[WOF4(H2O)]/[WOF4(H2O)]⁻ couple in aqueous solution | ωB97M-V/SMD//B3LYP-D4 with 12 explicit outer waters (remark: the method's mean absolute error on like measurements is 0.19 V) | standard reduction potential vs SHE: 0.21 V
zincblende GaP (space group No. 216), point defect Cu_Ga, charge -1, spin 1/2, about C1 symmetry, nucleus: Ga with 4 P at 2.36 to 2.38 Å, 3.75 Å from the atom with the most spin, mean of 2 alike | HSE06 (remark: the isotropic part lacks core polarization) | isotropic ⁶⁹Ga hyperfine coupling a: 25.0 MHz | axial ⁶⁹Ga hyperfine coupling b (A∥ = a + 2b): 6.28 MHz
amorphous mixed oxide of indium, gallium and zinc in the atomic proportions 2:1:2, Zn atom (bonded to 4 O; 3.79 Å from the defect) at an O vacancy (charge 0; the missing O was bonded to 1 In, 1 Ga and 1 Zn; nearest metals Ga at 1.7 Å, Zn at 1.8 Å, Zn at 2.6 Å, In at 2.9 Å and Ga at 3.7 Å) | r2SCAN (remark: not checked against measurements; a learned potential made the glass; with the core hole its sign may differ) | initial-state Zn 1s binding-energy shift (relative to its element's mean in the defect-free film): -0.07 eV | initial-state Zn 1s binding-energy shift (relative to the same atom without the defect): 0.04 eV
monoclinic ZrO2 (space group P21/c), W on Zr's site, charge +1, spin 1/2, about C1 symmetry, nucleus: Zr with 7 O at 2.04 to 2.27 Å, 3.33 Å from the atom with the most spin | DD-PBE0 on HSE06 geometries (remark: not checked against measurements) | quadrupole coupling eQVzz/h of ⁹¹Zr: -25.0 MHz
amorphous Ga-Zn oxide (Ga:Zn = 1:1), O atom (bonded to 3 Ga and 1 Zn; to 2 Ga and 2 Zn without the defect; 2.28 Å from the defect) at an O vacancy (charge +2; the missing O was bonded to 2 Ga and 1 Zn; nearest metals Ga at 2.0 Å, Ga at 2.1 Å, Zn at 2.1 Å, Ga at 2.2 Å and Ga at 3.2 Å) | HSE06 on r2SCAN geometries (remark: such values missed their lab check; a learned potential made the glass; includes a lasting rearrangement of the glass; the sign means little, as η is near 1) | quadrupole coupling C_Q of ¹⁷O: -3.42 MHz
(10-10)-oriented GaN with a clean surface, etch step Cl2(g) → Cl (on 1 Ga and 1 N) + Cl (on 1 Ga) (Cl2 breaking its Cl-Cl bond), surface area of 0.99 nm² per cell | RPBE//r2SCAN+rVV10 (remark: not checked against measurements) | energy of the same dissociation (from the separated reactants to its lowest product found, which may be bonded otherwise than in the equation): -2.27 eV
rutile SnO2, point defect S_O, net magnetization 1 μB (q = +5), 0 μB (q = +4) | DD-r2SCAN (remark: one charge is never the lowest (negative U); the same atoms are lower as another defect; it has rearranged away from the named sites; an unsure charge correction) | transition level above valence band (+5/+4): 1.15 eV | transition level below conduction band (+5/+4): 2.84 eV
atomic Si adsorbed on Ru/Si-terminated CsCl-type RuSi(110) precovered with 6.2 C per nm², in-plane cell area 0.97 nm² | optB88-vdW//rev-vdW-DF2 (remark: the same calculation in rev-vdW-DF2 missed its lab check on clean surfaces; the surface itself rearranges; may include a further rebuilding of the surface) | formation energy (against SiH4(g) and H2(g)): 0.18 eV | change in adsorption energy from the clean surface (positive if weaker): 0.13 eV
monoclinic HfO2 (space group P21/c), Ba on Hf's site next to S on O's site, charge +2, on the O site with 3 Hf at 2.04 to 2.14 Å, atom: S with 2 O at 1.65 to 1.66 Å, 4 Hf at 2.47 to 3.31 Å and 1 Ba at 3.14 Å, part of the defect | r2SCAN | Bader charge of S (ground state): 1.06 e
CH3OH* → CH2OH* + H* step on ruthenium(10-15) carrying 1.2 preadsorbed 1,3-cyclohexadiene (chd) molecules per nm², 1.69 nm² cell, chd: 1,3-cyclohexadiene | harmonic transition-state theory on optB88-vdW//rev-vdW-DF2 (remark: the same calculation in rev-vdW-DF2 missed its lab check on clean surfaces' barriers) | log10 of the forward rate constant in s⁻¹ (200 °C): 6.4 | log10 of the forward rate constant in s⁻¹ (300 °C): 7.4 | log10 of the forward rate constant in s⁻¹ (400 °C): 8.1 | log10 of the backward rate constant in s⁻¹ (300 °C, per site at unit coverages): 4.7
HfZrO4 (space group Pc), Sr on Hf's site next to Ta on Hf's site, polar orthorhombic phase, Hf and Zr in alternate (001) planes, charge -2, spin 1/2, about C1 symmetry, nucleus: O with 1 Ta at 2.04 Å, 1 Zr at 2.13 Å and 1 Hf at 2.14 Å, 2.04 Å from the atom with the most spin | r2SCAN on HSE06 geometries (remark: in a test radical the isotropic part was over 25% off the all-electron value) | isotropic ¹⁷O hyperfine coupling a: -0.20 MHz | axial ¹⁷O hyperfine coupling b (A∥ = a + 2b): -3.22 MHz
InAl7N8 (space group Cm), Se on N's site, an ordered alloy, on the 2a site with 4 Al neighbours at a mean 1.94 Å | DD-RSH-CAM (remark: a further charge may be stable; this method missed its lab check) | highest stable charge: 1 e | lowest stable charge: 0.00 e
Ge (space group No. 227), periodically ordered alloy containing 1 Bi_Ge per 16 Ge lattice sites, neutral Ge15Bi supercell, space group F-43m, uniaxial tension along [111], all other stress components relaxed | PBEsol | true tensile stress (at 1% tensile strain): 0.72 GPa | true tensile stress (at 2.5% tensile strain): 1.99 GPa | true tensile stress (at 5% tensile strain): 4.33 GPa | true tensile stress (at 7.5% tensile strain): 6.38 GPa | true tensile stress (at 10% tensile strain): 8.23 GPa | true tensile stress (at 12.5% tensile strain): 9.56 GPa
reaction SiH3N(C(CH3)(NCH(CH3)2))(CH(CH3)2)* → iPr-amd* + SiH3* on Ni/Si-terminated NiSi(010) (axes b < a < c), iPr-amd: N,N'-diisopropylacetamidinate | r2SCAN+rVV10//rev-vdW-DF2 (remark: not checked against measurements; a lower, chelated state may have been missed; a pose with a barely broken bond is lower) | reaction energy (each species adsorbed separately): -0.69 eV
one chlorine atom introduced into the amorphous W2N structure, in one cell, at the highest saddle of the easiest endless path, with nearby atoms W 2.38, W 2.39, W 2.46, N 2.54, N 2.58, N 2.63, W 2.84, W 2.89, W 2.97 Å away, without zero-point energy | r2SCAN (remark: not checked against measurements; the glass itself settled at a site, which makes this unsure; a cell of the glass isn't fully settled; the settled glass's own saddles weren't calculated, which makes the barrier unsure; a most stable site has a host atom moved to another place, and a lower one may have been missed; an unconverged hop may be higher; for H in metallic glasses such barriers are mostly above the measured ones; a learned potential made the glass) | activation energy of diffusion: 4.38 eV
Si vacancy near the Al2O3/4H-SiC(0001) interface, 4.0 Å into the 4H-SiC from interface 2, the C face, (000-1), of 4H-SiC against Al2O3, at a site bonded to 4 C, Fermi level at the VBM of 4H-SiC, against Si | r2SCAN (remark: one site in one model; the defect moves or rebonds away from this site; includes a wider rearrangement of the stack; involves a charge that breaks a bond of the interface's own; not converged with the cell's size; not checked against measurements) | formation energy (charge -2): 9.21 eV | formation energy (charge -3): 9.47 eV
diamond cubic Si, Cl_i-Ge_Si pair, net magnetization 0 μB (q = +1), 1 μB (q = 0) | DD-r2SCAN (remark: the pair isn't bound at some charges; such values missed their lab check) | vertical photoionization energy (electron release from charge 0): 0.27 eV | vertical emission energy if radiative (hole capture at charge 0): 0.88 eV
NH3-facilitated reaction of water with SiHF2-SiH3 (a silicon cluster model) that breaks the Si–Si bond in aqueous solution, 3 additional explicit water molecules, 1 M etchant, associative pathway, not the lowest path found | ωB97M-V/C-PCM//B3LYP-D4 (remark: this method missed its lab check) | Gibbs energy barrier at 25 °C (largest rise from the reactants or any minimum reached first): 54.1 kJ/mol
single layer of NbOI2-type NbOI2, biaxial strain: +4%, starting geometry for relaxation: polar | PBEsol (remark: not checked against measurements) | valence band maximum relative to the vacuum above: -5.205 eV | conduction band minimum relative to the vacuum above: -4.239 eV
amorphous mixed oxide of indium, gallium and zinc in the atomic proportions 1:3:6, O atom (bonded to 1 In, 1 Ga and 1 Zn; 2.93 Å from the defect) at an O vacancy (charge 0; the missing O was bonded to 2 Ga and 1 Zn; nearest metals Ga at 1.5 Å, Ga at 1.6 Å, Zn at 2.4 Å, Ga at 3.3 Å and Zn at 3.5 Å) | r2SCAN (remark: such values missed their lab check; a learned potential made the glass) | quadrupole coupling C_Q of ¹⁷O: 4.76 MHz | field-gradient asymmetry η: 0.31
amorphous mixed oxide of indium, gallium and zinc in the atomic proportions 2:3:1, O atom (neighbours Ga at 1.82 Å (which has 4 O), Zn at 1.94 Å (4 O), In at 2.13 Å (5 O)), pristine structure from quench run 5, 1 eV line broadening, absolute energy scale set by the measured peak of ZnO | r2SCAN with half a core hole (remark: not checked against measurements; a learned potential made the glass) | peak cross-section of the O K-edge absorption (1st of 2 peaks): 0.81 Mb | peak cross-section of the O K-edge absorption (2nd of 2 peaks): 1.04 Mb
α-cristobalite SiO2(101) with a single-silanol density of 4.9 nm⁻², reaction O-SiH2(NHtBu)* + MeOH → O-SiH2(OMe)* + tBuNH2 (co-reactant's ligand exchange; following O-H* + SiH2(NHtBu)2 → O-SiH2(NHtBu)* + tBuNH2; the grafted Si is bonded to one O of the surface), in-plane supercell area of 1.63 nm² | HSE06-D3(BJ)//r2SCAN+rVV10 with a ωB97M-V cluster correction (remark: r2SCAN+rVV10 missed its lab check on barriers; a higher saddle may lie on the way; the by-product is still bonded; the saddle covers only part of the step) | reverse barrier (from the adsorbed products): 0.21 eV
product-side complex in the gas-phase protolytic ligand exchange WOF3I + HI → WOF2I2 + HF, in the singlet electronic state | PBE0-D3(BJ)//ωB97X-D3(BJ) (remark: not checked against measurements) | enthalpy at 298 K relative to the separated reactants: -7.5 kJ/mol
4H-SiC (space group No. 186), Ti_Si-Mg_Si pair, 4H polytype, charge 0, C1 symmetry, local vibrational mode: the 2nd highest of 4, mostly of atoms other than the defect's Mg, in a phonon gap | PBEsol at r2SCAN's lattice (remark: its lab check passed, but had no case like this; the ground state's spin is unsure) | harmonic wavenumber: 649 cm-1